hybrid DFT (HSE06) predicts that CaMnSe₂ [R3̄m] has a theoretical energy gap of 2.81 eV.
hybrid DFT (HSE06) gives SrAuSbSe₃ [P2₁/m] a theoretical energy gap of 0.00 eV.
DFT (r2SCAN) predicts that La3Ir2Pd2Sn4 [Immm] has a theoretical energy gap of 0.00 eV.
DFT (r2SCAN) predicts that PrGdZn₂As₂O₂ [P4mm] (remark: 4f levels left out) has a theoretical energy gap of 1.25 eV.
hybrid DFT (HSE06) predicts that Ag₂CrF₅ [Immm] has a theoretical energy gap of 3.42 eV.
hybrid DFT (HSE06) gives Pd₅Cu₂Te [I4/mmm] a theoretical energy gap of 0.00 eV.
DFT (r2SCAN) gives SrAuGe2 [Cmcm] a theoretical energy gap of 0.00 eV.
hybrid DFT (HSE06) gives Ba3Rh2Bi4 [C2/m] a theoretical energy gap of 0.00 eV.
hybrid DFT (HSE06) predicts that La3Zn2As6 [C2/m] has a theoretical energy gap of 0.00 eV.
r²SCAN+U predicts that Li₄CrF₇ [F4̄3m] has a theoretical energy gap of 3.93 eV.
hybrid DFT (HSE06) predicts that KAgHgSe₂ [C2/m] has a theoretical energy gap of 0.93 eV.
hybrid DFT (HSE06) gives C₁₂H₆Br₄ [C2/c] a theoretical energy gap of 3.98 eV.
r²SCAN+U gives Rb4CuCo2O7 [P-1] a theoretical energy gap of 1.20 eV.
DFT (r2SCAN) gives La₄NbN₅ [I4] a theoretical energy gap of 0.00 eV.
r²SCAN+rVV10 predicts that Si₂Te₃S [Cm] has a theoretical energy gap of 0.87 eV.
DFT (r2SCAN) gives CePaSi₂O₈ [I4̄m2] a theoretical energy gap of 0.10 eV.